Relaxed structures from a DFT study of P on C's site at the Si core of the 30° Shockley partial in SiC (F-43m)

They can include metastable forms and reference structures, such as a clean host or a free molecule. Learned potentials proposed many of the starting structures, and made any amorphous part.

The defect in the dipole's cell (C287PSi288, net moment 0.9 μB), relaxed in r2SCAN:
576
Lattice="16.4965 -15.1155 0.7512 15.6266 15.1155 -0.6638 0 0 12.3218" pbc="T T T"
C 9.612 7.215 -0.271
Si 20.336 5.35 -0.17
C 20.32 7.228 -0.174
Si 11.409 7.842 -0.188
Si 22.09 7.861 -0.228
C 11.43 9.744 -0.164
Si 13.272 2.821 -0.093
C 13.222 4.708 -0.144
C 18.569 4.716 -0.129
Si 15.003 5.335 -0.125
C 14.987 7.223 -0.134
Si 16.767 7.85 -0.13
C 16.773 9.737 -0.103
Si 13.23 10.369 -0.105
Si 18.551 10.362 -0.122
C 18.573 12.247 -0.069
Si 11.668 0.297 0.041
C 13.284 12.264 -0.033
Si 15.084 12.899 -0.016
C 9.974 -0.365 0.116
Si 9.989 -2.254 0.231
Si 20.61 -2.18 0.17
C 22.493 -5.375 0.319
P 24.335 -2.734 0.292
Si 24.316 -4.926 0.4
Si 8.253 -4.815 0.368
C 8.273 -2.996 0.363
C 6.463 -5.391 0.454
Si 4.71 -2.235 0.55
Si 26.404 -2.095 0.7
C 4.738 -0.339 0.661
Si 3.053 0.318 0.747
C 31.692 -0.32 0.847
Si 29.942 0.323 0.9
C 3.238 2.208 0.917
C 26.361 -0.243 0.974
Si 5.06 2.815 0.978
Si 26.528 2.9 1.138
C 5.098 4.707 1.061
C 26.545 4.768 1.17
Si 6.904 5.305 1.194
C 7.369 -0.504 1.261
C 8.786 2.14 1.319
C 24.755 2.345 1.256
C 10.527 4.694 1.329
Si 22.992 5.391 1.285
C 22.982 7.257 1.295
Si 8.718 7.829 1.259
Si 10.567 2.802 1.385
Si 21.263 2.856 1.396
C 15.901 4.711 1.423
C 21.232 4.735 1.361
Si 12.314 5.328 1.38
Si 17.674 5.341 1.412
C 12.306 7.222 1.366
C 17.657 7.225 1.405
Si 14.095 7.849 1.405
Si 19.431 7.852 1.377
C 14.11 9.741 1.434
C 19.431 9.732 1.399
Si 15.898 10.369 1.449
C 23.073 -0.27 1.5
Si 19.588 0.325 1.545
C 14.178 2.194 1.47
C 19.511 2.209 1.458
Si 15.947 2.825 1.469
C 15.942 12.26 1.513
Si 17.729 12.895 1.499
C 12.523 -0.328 1.619
C 17.838 -0.317 1.578
Si 9.002 0.265 1.573
Si 14.276 0.309 1.581
Si 24.739 0.529 1.602
C 14.404 -12.899 1.694
Si 16.19 -12.27 1.674
C 16.232 -10.381 1.734
Si 18.018 -9.756 1.745
Si 16.216 -4.719 1.74
C 16.166 -2.835 1.687
Si 12.607 -2.211 1.707
Si 17.93 -2.2 1.682
Si 12.692 -9.733 1.781
C 12.69 -7.855 1.799
C 18.029 -7.866 1.768
Si 14.464 -7.23 1.768
Si 19.814 -7.243 1.804
C 14.444 -5.348 1.755
C 19.806 -5.35 1.782
Si 10.887 -4.734 1.818
Si 21.587 -4.721 1.837
C 10.853 -2.854 1.782
C 21.509 -2.825 1.777
Si 7.361 -2.305 1.843
C 23.416 -7.9 1.922
Si 9.135 -7.246 1.898
C 9.124 -5.379 1.911
C 25.236 -5.375 1.991
Si 5.577 -4.763 2.01
C 5.591 -2.893 2.039
Si 23.212 -2.084 1.977
Si 27.043 -4.743 2.119
Si 5.801 0.271 2.117
C 27.125 -2.839 2.231
Si 28.935 -2.213 2.288
C 2.195 -0.326 2.28
Si 0.451 0.317 2.331
C 29.05 -0.318 2.426
Si 27.327 0.35 2.525
C 5.991 2.15 2.508
C 27.388 2.239 2.652
Si 25.661 5.39 2.733
Si 7.82 2.737 2.784
Si 23.888 2.955 2.824
C 7.815 4.656 2.77
C 23.876 4.803 2.813
Si 9.612 5.304 2.847
C 9.616 7.209 2.819
C 22.155 2.247 2.942
C 13.219 4.705 2.937
Si 20.338 5.354 2.909
C 14.988 7.223 2.947
C 20.322 7.233 2.906
Si 11.41 7.844 2.896
Si 22.093 7.869 2.851
C 11.427 9.745 2.92
Si 22.202 0.369 3.05
C 11.482 2.18 2.967
C 16.851 2.199 3.019
Si 13.265 2.816 2.989
Si 18.612 2.835 2.994
C 18.571 4.718 2.951
Si 15.002 5.334 2.956
Si 16.769 7.851 2.951
C 16.78 9.74 2.977
Si 13.227 10.366 2.98
Si 18.561 10.367 2.958
C 18.605 12.259 3.01
C 15.187 -0.321 3.125
C 20.476 -0.303 3.114
Si 11.585 0.299 3.134
Si 16.938 0.314 3.105
C 13.285 12.26 3.063
Si 15.077 12.898 3.073
C 17.063 -12.903 3.204
Si 18.86 -12.275 3.216
C 13.507 -2.842 3.246
Si 15.266 -2.206 3.216
C 9.79 -0.346 3.217
Si 13.538 -12.256 3.257
C 13.57 -10.371 3.306
C 18.907 -10.384 3.286
Si 20.704 -9.766 3.342
Si 15.349 -9.746 3.284
C 15.354 -7.86 3.305
Si 17.135 -7.234 3.305
C 11.785 -5.358 3.343
C 17.117 -5.348 3.29
Si 13.551 -4.723 3.296
Si 18.894 -4.721 3.307
C 18.832 -2.832 3.253
Si 9.944 -2.221 3.316
Si 20.59 -2.19 3.277
C 10.031 -7.864 3.411
C 20.722 -7.868 3.357
Si 11.802 -7.233 3.352
Si 22.517 -7.248 3.434
C 22.521 -5.333 3.398
C 24.333 -2.753 3.445
C 6.455 -5.373 3.535
Si 8.218 -4.735 3.454
Si 24.316 -4.692 3.477
C 8.179 -2.819 3.454
Si 4.772 -2.243 3.626
Si 26.193 -2.175 3.75
C 4.951 -0.351 3.717
Si 3.152 0.303 3.81
C 31.667 -0.322 3.936
Si 29.923 0.323 3.996
Si 24.779 0.529 3.96
C 3.264 2.198 3.991
C 26.43 -0.31 4.052
Si 5.076 2.808 4.051
C 5.106 4.707 4.133
Si 26.539 2.909 4.225
C 24.781 2.344 4.338
C 26.55 4.774 4.253
Si 6.908 5.313 4.268
Si 8.71 7.864 4.325
C 8.752 2.122 4.419
C 10.521 4.684 4.413
C 21.229 4.74 4.443
Si 22.989 5.396 4.372
C 12.306 7.218 4.447
C 22.981 7.259 4.375
C 14.18 2.194 4.547
C 19.505 2.212 4.539
Si 10.554 2.789 4.473
Si 15.947 2.826 4.547
Si 21.256 2.862 4.482
C 15.902 4.711 4.502
Si 12.312 5.324 4.462
Si 17.674 5.341 4.492
C 17.657 7.224 4.485
Si 14.095 7.846 4.485
Si 19.43 7.851 4.458
C 14.111 9.738 4.514
C 19.429 9.73 4.483
Si 15.899 10.367 4.528
C 23.194 -0.268 4.588
Si 14.279 0.308 4.642
Si 19.574 0.328 4.635
C 15.947 12.258 4.59
Si 17.732 12.896 4.572
C 12.529 -0.331 4.666
C 17.828 -0.315 4.663
C 14.4 -12.899 4.778
Si 16.186 -12.267 4.757
C 16.231 -10.379 4.815
Si 18.018 -9.75 4.826
C 18.032 -7.861 4.848
C 14.443 -5.347 4.838
Si 16.215 -4.718 4.822
C 10.854 -2.86 4.837
C 16.161 -2.835 4.772
C 21.567 -2.807 4.84
Si 12.607 -2.214 4.774
Si 17.922 -2.2 4.768
Si 8.93 0.258 4.824
Si 12.694 -9.73 4.864
C 12.691 -7.853 4.883
Si 14.465 -7.229 4.85
Si 19.82 -7.235 4.884
C 19.813 -5.342 4.862
Si 10.888 -4.737 4.885
Si 21.598 -4.705 4.911
Si 23.357 -2.138 4.896
C 23.418 -7.89 4.999
Si 9.135 -7.247 4.959
C 9.125 -5.383 4.956
C 25.223 -5.335 5.047
Si 5.574 -4.768 5.102
Si 7.339 -2.298 5.104
Si 27.027 -4.731 5.201
C 5.579 -2.902 5.152
C 27.068 -2.835 5.29
C 2.208 -0.323 5.325
Si 28.889 -2.208 5.359
Si 0.459 0.317 5.388
Si 5.724 0.29 5.37
C 29.013 -0.314 5.523
Si 27.259 0.341 5.611
C 5.959 2.176 5.606
C 7.342 -0.492 5.684
C 27.38 2.233 5.734
C 7.81 4.669 5.85
Si 25.654 5.392 5.813
Si 7.801 2.755 5.874
Si 23.891 2.912 5.889
C 23.878 4.782 5.888
Si 9.609 5.314 5.923
C 9.612 7.224 5.889
Si 22.09 7.862 5.932
C 11.5 2.18 6.044
C 22.154 2.235 6.008
C 13.224 4.708 6.017
C 18.568 4.718 6.032
Si 15.004 5.335 6.036
Si 20.334 5.355 5.99
C 14.989 7.222 6.028
C 20.319 7.231 5.987
Si 11.408 7.848 5.973
Si 16.769 7.849 6.031
C 11.427 9.747 5.995
Si 18.552 10.362 6.039
Si 22.245 0.355 6.09
C 16.847 2.199 6.101
Si 13.272 2.821 6.068
Si 18.608 2.836 6.074
C 16.775 9.735 6.058
Si 13.225 10.368 6.055
C 18.576 12.247 6.092
C 13.275 12.261 6.128
Si 15.077 12.898 6.146
C 15.167 -0.32 6.208
C 20.494 -0.3 6.171
Si 11.668 0.296 6.202
Si 16.925 0.314 6.186
C 17.067 -12.903 6.279
Si 13.532 -12.262 6.34
Si 18.865 -12.275 6.29
C 13.494 -2.838 6.328
C 18.847 -2.829 6.323
Si 15.256 -2.205 6.296
Si 20.617 -2.185 6.331
C 9.974 -0.366 6.277
C 13.568 -10.375 6.388
C 18.909 -10.384 6.361
Si 20.706 -9.768 6.418
Si 15.348 -9.747 6.365
C 15.355 -7.861 6.385
C 20.723 -7.869 6.436
Si 11.797 -7.229 6.433
Si 17.136 -7.234 6.385
C 11.775 -5.351 6.425
C 17.119 -5.347 6.37
Si 13.545 -4.72 6.377
Si 18.899 -4.717 6.384
Si 9.989 -2.254 6.392
C 10.022 -7.851 6.492
Si 22.518 -7.245 6.511
C 22.52 -5.334 6.477
Si 8.253 -4.815 6.529
Si 24.315 -4.688 6.548
C 8.274 -2.996 6.523
C 24.324 -2.761 6.484
C 6.463 -5.391 6.615
Si 4.712 -2.235 6.711
Si 26.153 -2.173 6.818
C 4.739 -0.338 6.822
Si 3.054 0.319 6.908
C 31.688 -0.321 7.008
C 26.306 -0.285 7.118
Si 29.935 0.32 7.062
C 3.24 2.21 7.078
Si 5.062 2.819 7.138
C 5.1 4.712 7.221
Si 26.523 2.899 7.297
C 26.544 4.768 7.33
C 7.37 -0.504 7.422
C 24.75 2.351 7.412
Si 6.906 5.314 7.352
Si 22.99 5.393 7.444
Si 8.71 7.864 7.4
C 8.787 2.141 7.479
Si 10.568 2.802 7.544
Si 21.259 2.86 7.549
C 10.529 4.693 7.486
C 21.23 4.738 7.519
Si 12.315 5.329 7.54
C 12.308 7.223 7.524
C 22.982 7.258 7.455
Si 19.431 7.853 7.539
C 23.081 -0.298 7.634
C 14.178 2.194 7.631
C 19.508 2.211 7.616
Si 15.946 2.826 7.63
C 15.902 4.711 7.584
Si 17.674 5.341 7.574
C 17.657 7.225 7.567
Si 14.096 7.848 7.564
C 14.111 9.74 7.592
C 19.432 9.732 7.561
Si 15.898 10.368 7.608
C 17.833 -0.316 7.735
Si 9.003 0.266 7.733
Si 14.275 0.309 7.742
Si 19.582 0.327 7.697
Si 24.726 0.533 7.741
C 15.945 12.259 7.669
Si 17.729 12.894 7.658
Si 16.189 -12.27 7.835
C 16.162 -2.835 7.846
Si 17.923 -2.2 7.835
C 12.522 -0.328 7.78
C 14.404 -12.901 7.856
C 16.232 -10.381 7.895
Si 18.019 -9.754 7.906
Si 12.69 -9.734 7.942
C 18.032 -7.865 7.928
Si 14.464 -7.23 7.929
C 14.443 -5.349 7.916
C 19.808 -5.347 7.942
Si 16.214 -4.719 7.9
C 10.853 -2.854 7.944
C 21.546 -2.82 7.91
Si 12.606 -2.211 7.869
Si 23.32 -2.152 7.904
C 12.689 -7.856 7.96
Si 19.818 -7.239 7.963
Si 10.887 -4.734 7.979
Si 21.591 -4.711 7.983
Si 7.361 -2.305 8.004
C 23.418 -7.889 8.08
Si 9.134 -7.245 8.058
C 9.123 -5.379 8.072
C 25.223 -5.334 8.124
Si 5.577 -4.763 8.171
C 5.592 -2.893 8.2
Si 27.029 -4.729 8.275
Si 5.802 0.272 8.277
C 27.07 -2.833 8.355
Si 28.893 -2.215 8.425
C 2.195 -0.326 8.44
Si 0.45 0.317 8.489
C 29.032 -0.32 8.58
Si 27.298 0.328 8.667
C 5.991 2.15 8.668
C 27.378 2.227 8.807
Si 7.82 2.738 8.943
C 7.816 4.657 8.927
Si 25.659 5.391 8.892
Si 23.884 2.956 8.978
C 23.874 4.805 8.973
Si 9.613 5.304 8.998
C 9.617 7.209 8.959
Si 22.093 7.869 9.013
C 11.482 2.18 9.127
C 22.151 2.245 9.085
C 13.219 4.705 9.098
C 18.571 4.718 9.112
Si 15.002 5.334 9.117
Si 20.338 5.353 9.07
C 14.988 7.223 9.108
C 20.322 7.233 9.068
Si 11.41 7.846 9.05
Si 16.77 7.851 9.112
C 11.426 9.748 9.074
C 16.78 9.74 9.137
Si 13.226 10.368 9.133
Si 18.561 10.367 9.119
Si 22.191 0.366 9.163
C 16.852 2.199 9.18
Si 13.265 2.816 9.15
Si 18.612 2.834 9.154
C 13.283 12.262 9.199
C 18.605 12.258 9.17
Si 15.076 12.898 9.221
C 15.186 -0.321 9.287
C 20.468 -0.304 9.26
Si 11.585 0.299 9.295
Si 16.937 0.313 9.265
C 17.063 -12.904 9.364
Si 13.531 -12.262 9.414
Si 18.86 -12.275 9.376
C 18.906 -10.385 9.447
Si 15.347 -9.748 9.444
C 17.116 -5.349 9.45
C 13.507 -2.842 9.407
C 18.829 -2.834 9.398
Si 15.266 -2.206 9.376
Si 20.584 -2.19 9.39
C 9.79 -0.346 9.378
C 13.566 -10.375 9.466
Si 20.704 -9.767 9.502
C 15.353 -7.862 9.465
C 20.722 -7.868 9.518
Si 11.802 -7.233 9.512
Si 17.134 -7.235 9.464
C 11.784 -5.358 9.504
Si 13.551 -4.723 9.457
Si 18.893 -4.722 9.462
C 24.322 -2.746 9.516
Si 9.945 -2.221 9.477
C 10.031 -7.864 9.572
Si 22.517 -7.248 9.591
C 22.52 -5.333 9.556
Si 8.218 -4.735 9.616
Si 24.311 -4.688 9.616
C 8.18 -2.819 9.616
C 6.456 -5.374 9.696
Si 4.772 -2.244 9.786
Si 26.187 -2.174 9.891
C 4.95 -0.351 9.878
Si 3.152 0.302 9.969
C 31.663 -0.322 10.091
Si 29.918 0.323 10.146
Si 24.769 0.538 10.099
C 26.414 -0.31 10.218
C 3.262 2.196 10.151
Si 5.075 2.804 10.211
C 5.104 4.702 10.294
Si 26.535 2.911 10.379
C 26.549 4.775 10.411
Si 6.907 5.304 10.427
C 24.777 2.346 10.497
Si 22.99 5.394 10.533
C 22.981 7.258 10.536
Si 8.719 7.83 10.467
C 8.751 2.122 10.579
Si 10.553 2.789 10.633
Si 21.259 2.855 10.638
C 10.519 4.685 10.57
C 21.231 4.735 10.603
Si 12.311 5.324 10.621
C 12.304 7.219 10.605
C 17.657 7.223 10.647
Si 14.094 7.847 10.645
Si 19.43 7.85 10.62
C 19.429 9.729 10.644
C 23.154 -0.22 10.708
C 14.18 2.194 10.709
C 19.507 2.209 10.699
Si 15.948 2.825 10.709
C 15.902 4.711 10.664
Si 17.674 5.34 10.653
C 14.11 9.74 10.672
Si 15.898 10.368 10.687
C 15.944 12.26 10.745
Si 17.731 12.896 10.73
Si 23.215 -2.057 10.805
C 12.53 -0.33 10.828
C 17.83 -0.317 10.823
Si 14.28 0.308 10.804
Si 19.576 0.325 10.789
C 14.398 -12.899 10.935
Si 16.184 -12.268 10.915
C 16.164 -2.835 10.931
Si 12.607 -2.214 10.935
Si 17.926 -2.201 10.923
C 16.229 -10.38 10.975
Si 18.016 -9.753 10.986
Si 12.694 -9.73 11.023
C 12.691 -7.853 11.043
C 18.029 -7.863 11.008
Si 14.465 -7.229 11.011
Si 19.816 -7.241 11.042
C 14.444 -5.348 10.999
C 19.809 -5.346 11.022
Si 10.888 -4.737 11.046
Si 16.215 -4.719 10.983
C 10.854 -2.859 10.999
C 21.518 -2.811 10.967
Si 8.93 0.258 10.985
Si 9.135 -7.248 11.12
C 9.125 -5.383 11.118
Si 21.59 -4.715 11.058
C 23.416 -7.9 11.157
C 25.237 -5.376 11.185
Si 5.574 -4.769 11.263
C 5.579 -2.902 11.313
Si 7.338 -2.298 11.265
Si 27.04 -4.738 11.361
C 27.113 -2.832 11.433
Si 28.923 -2.207 11.497
C 2.207 -0.324 11.484
Si 0.457 0.316 11.545
Si 5.723 0.288 11.531
C 29.019 -0.311 11.678
C 7.341 -0.492 11.845
Si 27.273 0.363 11.758
C 5.957 2.174 11.767
C 27.382 2.245 11.888
Si 7.8 2.752 12.035
C 7.809 4.664 12.011
Si 25.655 5.391 11.973
Si 23.894 2.908 12.053
C 23.88 4.779 12.051
Si 9.609 5.306 12.084
C 11.499 2.181 12.205
C 22.156 2.233 12.172
Si 18.611 2.833 12.236
C 20.492 -0.301 12.334
Si 16.929 0.312 12.348
Si 22.237 0.357 12.257
C 16.85 2.198 12.262
C 17.065 -12.905 12.438
C 15.17 -0.32 12.369
Si 13.534 -12.257 12.498
Si 18.862 -12.279 12.451
C 13.569 -10.372 12.548
C 18.904 -10.39 12.522
Si 15.349 -9.746 12.526
C 15.355 -7.861 12.546
Si 17.135 -7.234 12.546
C 17.12 -5.347 12.531
Si 13.546 -4.72 12.538
Si 18.898 -4.719 12.546
C 13.497 -2.837 12.489
C 18.847 -2.831 12.485
Si 15.26 -2.205 12.458
Si 20.7 -9.78 12.578
C 20.711 -7.885 12.597
Si 11.797 -7.229 12.594
C 11.775 -5.351 12.586
C 10.022 -7.852 12.653
Si 22.5 -7.283 12.673
